{"compound": "ordered Mg₀.₂Cd₀.₈Se₀.₂S₀.₈", "space_group": "I-4", "method": "vdW-DF3-opt2", "mixing enthalpy with respect to I-4 MgCd₄S₅ and I-4 MgCd₄Se₅ [meV per atom]": -2.848}
{"compound": "ordered Mg₀.₂Cd₀.₈Se₀.₆S₀.₄", "space_group": "C2", "method": "r2SCAN+D4", "remark": "doubtful: it includes the strain energy of another functional's geometry", "mixing enthalpy with respect to I-4 MgCd₄S₅ and I-4 MgCd₄Se₅ [meV per atom]": 0.57}